| Compound | Symmetry | Theory | Result |
|---|---|---|---|
| rhombohedral In17Ba2 | R-3m | r2SCAN meta-GGA | Bader volume averaged over Ba sites 30.8 Å^3; Bader volume averaged over In sites 28.3 Å^3 |
| monoclinic Na2SrMgP2O8 | C2/c | r2SCAN shifted to the HSE06 gap | long-wavelength index of refraction 1.61; optical permittivity ε_opt 2.60; index of refraction at 589 nm 1.62; long-wavelength birefringence 0.009; birefringence at 589 nm 0.009; Abbe coefficient 81 |
| monoclinic Np2AcRb2O7 | P2_1 | r2SCAN+U | net magnetization 0.0 μB per atom |
| KBaTaS4 | P21/m | r2SCAN+rVV10 | volume 29 A^3/atom |
| Sr3Ru2O7 | Ccce | HSE06 hybrid DFT | theoretical minimum direct energy gap 1.00 eV |
| C2H9CoNO7P2 | P-1 | r2SCAN+U+rVV10 | modulus of elasticity in shear 23.2 GPa; tensile modulus 58.6 GPa; transverse contraction ratio 0.27; D_calc 2.42 g/cm³; bulk modulus −V(∂P/∂V) 37.0 GPa; universal anisotropy 2.1 |
| monoclinic TiU3K4N8 | C2 | r2SCAN meta-GGA | average electron effective mass 24.00 m₀ |
| triclinic Pd13S2 | P-1 | r2SCAN meta-GGA | 4d orbital population per Pd atom (occupied states) 9.3; occupied Pd 4d band center relative to the Fermi level -2.65 eV; 3p orbital population per S atom (occupied states) 4.0; occupied S 3p band center relative to the Fermi level -7.10 eV |